First-principles data

crystal	space group	case	method	remark	result
Cd1 In1 P1 S1	R3m	(11$\bar{2}$0) slab, film thickness 8.3 Å	DFT-HSE06	-	calculated band gap E$_g$ 2.35 eV
Mo1 S2 Te2 W1	P2/m	-	HSE06+D3	-	calculated band gap E$_g$ 0.77 eV
ordered In$_{0.8}$Al$_{0.2}$As	I$\bar{4}$	(1 0 0) slab, film thickness 4.7 Å	DFT-r2SCAN	-	surface energy 1.03 J/m²
Na4 O5 U1	I4/m	neutral Na-site vacancy, 40-site supercell	DFT-PBEsol	doubtful: the moment doesn't fit the electron count, so bands are partly filled on this k-mesh	total spin magnetic moment of the cell 0.526 μB; largest on-site spin moment 0.049 μB
cubic perovskite BaMoO$_3$	-	Te atom occupying a Mo lattice site, 12.5% Te doping	DFT-HSE06	doubtful: the cell's symmetry or starting geometry may have kept it from a lower structure	mean density of states in a window of roughly ±0.4 eV centred on E$_F$ 0.239 states/eV per atom
PdCo7Si2Ge2	Pm	neutral Ge vacancy (site 2 of 2), 24-atom cell, from the pure elements	DFT-r2SCAN	-	formation energy 1.65 eV
Ca2Ta2O7	Fd-3m	Ge substituting for O (next to 4 Ca), 1 in 28	MS-PBEl	doubtful: it includes the strain energy of another functional's geometry	substitutional energy 9.87 eV
Al1 Ba1 Pd1 Sr1	R3m	neutral antisite Al on the Pd sublattice, 28-atom host supercell, chemical potentials taken from the elemental phases	DFT-r2SCAN	-	formation energy 1.07 eV
N5 Sc4 Ta1	Immm	-	DFT-PBEsol	-	cell volume per atom 10.9 Å^3/atom
Ni3 Rh2	R$\bar{3}$m	-	DFT-PBEsol	-	c$_{13}$ 130.4 GPa; c$_{33}$ 421.4 GPa; c$_{44}$ 104.8 GPa; largest on-site spin moment 0.774 μB; VRH Poisson's ratio 0.283; longitudinal acoustic velocity (polycrystalline average) 6.147 km/s
Cu1 Hg2 In1 S4	Pmn2$_1$	Ni atom occupying a Cu lattice site, on 1 of 4 sublattice sites	B3LYP	-	calculated widest DOS gap near the Fermi level E$_F$ 0.594 eV; calculated energy of the lowest unoccupied state relative to the highest occupied state 0.594 eV; total spin magnetic moment of the cell 1 μB; largest on-site spin moment 0.914 μB
Sr2Sc2O5	C2/m	-	DFT (LDA)	doubtful: it includes the strain energy of another functional's geometry	heat of formation -3.49 eV/atom
Y4AlS3	Cmmm	Ga substituting for Al, 1 in 4	DFT-r2SCAN	-	mean density of states in a window of roughly ±0.4 eV centred on E$_F$ 0.338 states/eV per atom
Ge1 Si1 V1	P3$_2$12	-	OFR2	doubtful: it includes the strain energy of another functional's geometry	alloy formation enthalpy from the P6222 parent compounds VSi$_2$ and VGe$_2$ 32.96 meV/atom
C3 Cr2 Ta2	C2/m	-	DFT-PBEsol	-	cell volume per atom 10.7 Å^3/atom
Co4 Ni1 Si5	P4/m	Pt atom occupying a Ni lattice site, on 1 of 4 sublattice sites	PBEsol+DMFT	-	largest paramagnetic-state d-shell local moment at long times 0.271 μB; max. instantaneous d moment 1.331 μB